{"compound": "AgBiZrS4", "space_group": "Imma", "system": "T/K = 300", "method": "r²SCAN", "lattice thermal conductivity (κ_l) along [100] [W m⁻¹ K⁻¹]": 1.9, "κ_L along b [W m⁻¹ K⁻¹]": 1.7, "κ_L along c [W m⁻¹ K⁻¹]": 1.8}
{"compound": "Sr2CuFeO3S", "space_group": "P4/nmm", "system": "T/K = 300", "method": "r²SCAN", "lattice thermal conductivity (κ_l) along [100] [W m⁻¹ K⁻¹]": 3.0, "κ_L along b [W m⁻¹ K⁻¹]": 3.0, "κ_L along c [W m⁻¹ K⁻¹]": 1.4}